Computed values

Sr3CaS4 (space group Cmmm), holes
functional: r²SCAN+SOC
Seebeck coefficient (1e+18 cm⁻³ doping, 900 K): 727 μV/K
Seebeck coefficient (1e+19 cm⁻³ doping, 900 K): 529 μV/K
Seebeck coefficient (1e+20 cm⁻³ doping, 900 K): 335 μV/K
Seebeck coefficient (1e+21 cm⁻³ doping, 900 K): 160 μV/K